bare ruthenium(0001), reaction Ru(chd)(CO)3 → C9H7O3Ru* + H* (by C-H scission; Ru(chd)(CO)3 = tricarbonyl(1,3-cyclohexadiene)ruthenium) at a full inhibitor layer of pyridine (bound by pyridine → pyridine*; 2.5 per nm²), slab cell with a surface area of 1.57 nm²; optB88-vdW//r²SCAN+rVV10 (remark: not checked against measurements; no path to this product was searched; the inhibitors move aside, over an unknown barrier); reaction energy from the separated reactants to the adsorbed products: -1.72 eV
the reaction CCHCHCCCHO* + O* → CCHCHCCCO* + OH* on Mo(111); r²SCAN+rVV10//rev-vdW-DF2 (remark: not checked against measurements); reaction energy at infinite separation of the adsorbed species: 0.29 eV